crystal  space group  case  functional  remark  result
tetragonal AuAg2In (100) surface  I4/mmm, tetragonal  6.1 Å film  DFT (r2SCAN)  -  DOS within ~0.2 eV of EF 0.316 states/eV per atom
monoclinic ZrTi4Ir (010) surface  C2/m, monoclinic  4.5 Å film  DFT-PBEsol  -  DOS within ~0.2 eV of EF 1.571 states/eV per atom
tetragonal RuNiCuAl2 (100) surface  I4mm, tetragonal  7.4 Å film  LDA (VWN)  -  DOS within ~0.2 eV of EF 0.594 states/eV per atom
monoclinic VPtS4  C2/m, monoclinic  2D slab, 2 layers  rVV10  -  DOS within ~0.2 eV of EF 0.282 states/eV per atom; spin polarization near EF 72.91 %; maximum local spin moment 1.000 μ_B
tetragonal LaCuIrGe2  I-4m2, tetragonal  -  hybrid DFT (HSE06)  -  DOS within ~0.2 eV of EF 0.426 states/eV per atom
monoclinic AuAsTe (100) surface  C2/m, monoclinic  5.9 Å film  hybrid DFT (HSE06)  doubtful  DOS within ~0.2 eV of EF 0.322 states/eV per atom
monoclinic Ni3Ge4 (001) surface  C2/m, monoclinic  14.0 Å film  DFT-PBEsol  -  DOS within ~0.2 eV of EF 0.523 states/eV per atom
tetragonal MnAg3S4 (100) surface  I-42m, tetragonal  11.2 Å film  hybrid DFT (HSE06)  -  DOS within ~0.2 eV of EF 0.200 states/eV per atom; spin polarization near EF 99.34 %; maximum local spin moment 3.441 μ_B
Ni3Sn-type La3Al  P63/mmc  (0001) surface, 13.4 Å film  WC  doubtful  DOS within ~0.2 eV of EF 1.148 states/eV per atom
orthorhombic MoReS3Te  Pmn21, orthorhombic  2D slab, 2 layers  vdW-DF-cx  doubtful: the differences between the cells may be largely numerical noise or rounding  DOS within ~0.2 eV of EF 0.621 states/eV per atom
rhombohedral MoPd2  R-3m, rhombohedral  -  rVV10  -  DOS within ~0.2 eV of EF 1.117 states/eV per atom; mean Fermi speed 3.941 10⁵ m/s
hexagonal YZn2Ga (10-10) surface  P63/mmc, hexagonal  3.7 Å film  r²SCAN+D3(BJ)-ATM  -  DOS within ~0.2 eV of EF 0.860 states/eV per atom